We ran r2SCAN on the sodium copper cobalt oxide NaCu3Co4O12 (No. 204) and found that its majority-minus-minority spin polarisation of the current is -100 %. When NaFe2AsN (Cmcm) is calculated with r2SCAN, the mass per unit volume is 5.10 g/cm^3, the energy above the convex hull of competing phases is 71 meV atom⁻¹, the crystal binding energy relative to isolated atoms is 3.84 eV/atom and the electronic density of states at the Fermi level N(E_F) is 0.26 per eV per atom. When LiN3Si2 (No. 36) is calculated with r2SCAN, the high-frequency dielectric constant ε_∞ (r2SCAN) is 4.02. When Sr13Ni8O16(PO4)8 (C2/m) is calculated with r²SCAN+U (remark: the magnetic order is undecided), the total magnetic moment per atom is 0.03 μB per atom. When the lanthanum iridium oxide La3IrO7 (No. 63) is calculated with r²SCAN+rVV10, the formation energy is -2.91 eV/atom. We ran r2SCAN on the sodium magnesium palladium hydride Na2MgPdH6 (No. 225) and found that its mass per unit volume is 2.92 g/cm^3, its crystal binding energy relative to isolated atoms is 2.40 eV/atom and its electronic density of states at the Fermi level N(E_F) is 0.153 per eV per atom. When Ba3BrInSe4 (No. 140) is calculated with r²SCAN+rVV10, the formation energy is -1.99 eV/atom. We ran HSE06 on the lithium tantalum sulfide Li3TaS4 (No. 121) and found that its formation energy is -1.30 eV/atom.